Computed values

tetragonal MoSi2(110) ∥ TiN(001) coincidence interface with P on an Si site (one solute atom per 1.06 nm², with TiN strained 2.7% and -3.8% to fit a 6:12 surface-cell match at 1.7° rotation) was studied in r²SCAN (remark: not checked against measurements; an idealized interface, with no sites tried inside the TiN), where its E_seg at the most stable segregation site, relative to a substitutional site in bulk MoSi2 (negative if bound) equals -0.66 eV.

Al replacing Si at the (114)[1-10] STGB in C11b MoSi2 (solute on the Si site 0.2 Å away from the interface plane, boundary area of 0.81 nm² per solute atom) was studied in r²SCAN (remark: not checked against measurements), where its segregation energy E_seg (zero: solute substituting in bulk MoSi2, negative: bound) equals 0.10 eV.

Within GGA-PBEsol, C_Si at the coincidence interface of tetragonal MoSi2(110) with elemental Ti(0001) (area per solute 0.71 nm², surface cell ratio 4:9, relative rotation 0.1°, residual Ti strain 2.8% / 2.5%) (remark: not checked against measurements; an idealized interface, with no sites tried inside the Ti; a lower structure may exist; a lower, rearranged form isn't counted; the solute relaxes over 1 Å off that site) is found to have an E_seg at the most stable segregation site, relative to a substitutional site in bulk MoSi2 (negative if bound) of -2.03 eV.

tetragonal MoSi2(110) ∥ 3C-SiC(111) (Si-terminated) coincidence interface with Ti on an Si site (one solute atom per 0.71 nm², with SiC strained -2% and -2.3% to fit a 4:9 surface-cell match at 0.1° rotation) was studied in r²SCAN (remark: not checked against measurements; an idealized interface, with no sites tried inside the SiC), where its E_seg at the most stable segregation site, relative to a substitutional site in bulk MoSi2 (negative if bound) equals -2.06 eV.

Cl substituting for Si at the coincidence interface of tetragonal MoSi2(110) with N-terminated WC-type TaN(0001) (substituting for Si 1.4 Å from the interface plane, one solute atom per 0.71 nm², matched at 4:9 surface cells, rotated by 0.1°, TaN strained by 2.8% and 2.5%) was studied in r²SCAN (remark: not checked against measurements; an idealized interface, with no sites tried inside the TaN), where its segregation energy E_seg (zero: solute substituting in bulk MoSi2, negative: bound) equals -2.76 eV.